With LDA, we obtain for Cu1 Mg1 P1 (space group Pnma) (shear strain of +3% between the [100] and [001] directions) a strain energy of 2.507 meV atom⁻¹ and a stress in shear of 1.887 GPa.
With rigid-ion Morse (force field), we obtain for Ge1 O8 Si2 Sn1 (space group Pm) (+2% (001) biaxial strain) a strain energy of 9.905 meV atom⁻¹ and a half-trace of the in-plane stress tensor (compression negative) of 8.196 GPa.
Calculations on La3 O6 Y1 (space group Pm) (-0.5% (001) biaxial strain) with r²SCAN yield a strain energy of 0.342 meV atom⁻¹ and a half-trace of the in-plane stress tensor (compression negative) of -0.558 GPa.
Calculations on Mo2 Se1 Te3 (space group P3m1) (+2% uniaxial strain parallel to [11-20]) with r²SCAN+rVV10 yield a strain energy of 3.742 meV atom⁻¹ and a σ (uniaxial, tension positive) of 2.401 GPa.
Calculations on Ba2 Hf1 O6 Pb1 (space group P4/mmm) (+2% (001) biaxial strain) with PET-MAD-S 1.6+D3(BJ) (machine-learned potential) yield a strain energy of 11.44 meV atom⁻¹ and a half-trace of the in-plane stress tensor (compression negative) of 5.785 GPa.
Calculations on MgZnO2 (space group P3m1) (+1.5% biaxial strain in the (11-20) plane) with PBEsol+D3 yield a strain energy of 2.299 meV atom⁻¹ and a half-trace of the in-plane stress tensor (compression negative) of 2.249 GPa.
With MACE-MPA-0 (machine-learned potential), we obtain for C1 Mg1 Se1 Sn1 (space group R3m) (uniaxial [11-20] strain of -2.4%, laterally clamped) a strain energy of 4.291 meV atom⁻¹ and a σ (uniaxial, tension positive) of -2.761 GPa.
With GFN1-xTB (tight binding), we obtain for Ge1 N8 Si4 Sn1 (space group Pm) (uniaxial [001] strain of +3%, laterally clamped) a strain energy of 6.908 meV atom⁻¹ and a σ (uniaxial, tension positive) of 6.232 GPa.
Calculations on Ge1 Hf1 Te4 (space group Cmc2_1) (-0.75% (010) biaxial strain) with rev-vdW-DF2 yield a strain energy of 0.853 meV atom⁻¹ and a half-trace of the in-plane stress tensor (compression negative) of -0.609 GPa.
Calculations on Li5NCl2 (space group R-3m) (+0.75% uniaxial strain along [1-100]) with PBEsol yield a strain energy of 0.178 meV atom⁻¹ and a σ (uniaxial, tension positive) of 0.564 GPa.
With MACE-MPA-0 (machine-learned potential), we obtain for Mg2SnGeO6 (space group R3) (-1% biaxial strain in the (11-20) plane) a strain energy of 2.202 meV atom⁻¹ and a half-trace of the in-plane stress tensor (compression negative) of -3.360 GPa.
Calculations on Cd4 S3 Se1 (space group R3m) (-1% (0001) biaxial strain) with PET-OMat-S+D3(BJ) (machine-learned potential) yield a strain energy of 1.444 meV atom⁻¹ and a half-trace of the in-plane stress tensor (compression negative) of -0.908 GPa.